ordered CaZn2Ge0.5Si1.5 (C222, no. 21) | r2SCAN+D3(BJ) | mean density of states in a window of roughly ±0.4 eV centred on E_F 0.164 states/eV per atom
NaGaGeS4 (I-4, no. 82), Fe_{Ge}, sublattice concentration 1/4 | GGA-PBEsol | computed largest E_g near the Fermi energy 0.560 eV | computed energy separation between the highest filled and lowest empty states 0.560 eV
Nb2O2F3(001) (C2/c, no. 15), 10.7 Å thin film | r²SCAN | ionization energy 4.24 eV
Hf8Ga2C3N3 (P-3m1, no. 164), V_{Hf}⁰ (next to 3 N), vs. pure elements, 48 atoms/cell | r2SCAN+SOC (remark: doubtful: it includes the strain energy of another functional's geometry) | defect formation enthalpy ΔH_f 2.83 eV
NiCu8Ga6 (R-3, no. 148) | GGA-PBEsol | volume 13.5 Å3/atom
BeZnS2 (Pmn2_1, no. 31) | r²SCAN | ΔE_f -1.10 eV/atom
NbCuAl (I4mm), (110) surface, 12.2 Å film | r²SCAN | work function Φ 4.22 eV
HfPd4Al3 (R-3m, no. 166) | GGA-PBEsol | ΔE_f -0.83 eV/atom
WMo2CrC4 (Imm2, no. 44) | r²SCAN | mean density of states in a window of roughly ±0.4 eV centred on E_F 0.246 states/eV per atom
β-Cr2N, Al_{Cr}, sublattice concentration 1/18 | GGA-PBEsol | substitution energy E_sub 0.15 eV
ordered LaZr0.25Ti0.75Si (I-42m, no. 121) | r²SCAN | mean density of states in a window of roughly ±0.4 eV centred on E_F 1.116 states/eV per atom | energy of mixing ΔE_mix (reference states: LaZrSi and LaTiSi, both in space group P4/nmm) 8.477 meV per atom
AuNi3Sn3(010) (Cm, no. 8), 8.0 Å thin film | HSE | computed bandgap energy 0.00 eV